First-principles data

a-InGaZnO₄ obtained at a quenching rate of 270 K ps⁻¹, Zn atom (bonded to 4 O; 3.38 Å from the defect) at an O vacancy holding one H (charge -1; as H on metal; the missing O was bonded to 2 In and 2 Ga; nearest metals Ga at 2.1 Å, In at 2.4 Å, Ga at 2.4 Å, In at 2.8 Å and In at 3.2 Å) / DFT (r2SCAN) (remark: not checked against measurements; a learned potential made the glass; it may ionize in a larger cell; metals trap two of the electrons, and in HSE06 such forms are almost never as stable as charge +1; includes a lasting rearrangement of the glass; without the cell's charged background, about 0.2 eV higher per unit of positive charge; with the core hole its sign may differ) / ΔE_B(Zn 1s, initial state) with respect to the pristine-film Zn average: -0.67 eV / initial-state chemical shift of the Zn 1s XPS binding energy from the same atom's defect-free value: -0.18 eV